Zn3SeTe2 (space group C222) was studied in LC-ωPBE, where its computed min. direct gap equals 5.966 eV. Pb2RuCaO6 (space group R-3) (uniaxial [1-100] strain of +4.5%, laterally clamped) was studied in DFT-PBEsol, where its net magnetization equals 0.2 Bohr magnetons per atom.